hexagonal CaGeIn in P-62m, hexagonal, with the lattice vectors of CaCdGe by LAK (remark: doubtful) -> density of states within about 0.2 eV of the Fermi level 0.282 states/eV per atom
trigonal HfN3NbZr in P3m1, trigonal by AM05 -> density of states within about 0.2 eV of the Fermi level 0.361 states/eV per atom
zeta′-Au5Sn by PBE -> density of states within about 0.2 eV of the Fermi level 0.287 states/eV per atom
RhCu2Al6 in C2/m, +1% uniaxial strain along [100] by PBE (remark: doubtful) -> density of states within about 0.2 eV of the Fermi level 0.278 states/eV per atom
NbSSe, sheet, +0.5% biaxial strain in its plane by PBE -> density of states within about 0.2 eV of the Fermi level 0.946 states/eV per atom, energy relative to the unstrained cell 0.614 meV/atom, mean in-plane stress, positive in tension 0.647 N/m
trigonal MoSe3TaTe in P3m1, trigonal by rev-vdW-DF2 -> density of states within about 0.2 eV of the Fermi level 0.592 states/eV per atom
trigonal GaGe2SbTe5 in P3m1, trigonal by LDA -> density of states within about 0.2 eV of the Fermi level 0.298 states/eV per atom
ScRuZn2 in Fm-3m by r2SCAN+SOC -> density of states within about 0.2 eV of the Fermi level 0.967 states/eV per atom, mean Fermi velocity 3.700 10⁵ m/s
PdAuBi8 in C222 by PBE -> density of states within about 0.2 eV of the Fermi level 0.557 states/eV per atom
SnTaTe4, nanosheet, under an in-plane biaxial strain of +2% by PBEsol (remark: doubtful) -> density of states within about 0.2 eV of the Fermi level 0.330 states/eV per atom
monoclinic Si4TaW in C2/m, monoclinic, (010) in-plane biaxial strain of +2.4% by rev-vdW-DF2 -> density of states within about 0.2 eV of the Fermi level 0.271 states/eV per atom
tetragonal BiO4Sb in P-4m2, tetragonal, P = 15 GPa by r2SCAN -> density of states within about 0.2 eV of the Fermi level 0.049 states/eV per atom